DFT results

| crystal | case | functional | remark | distance from Bi to Ge (the 4 nearest Ge) [Å] | stretching force constant between Bi and Ge (the 4 nearest Ge) [eV/Å²] |
|---|---|---|---|---|---|
| zincblende GeSi | Bi_Si center, ordered model, q = +1 | PBEsol | from a small supercell, whose images affect the defect strongly | 2.68 | 6.7 |
| diamond-cubic Ge | Bi_Ge center, defect charge of +1 | HSE06 | - | 2.68 | 6.8 |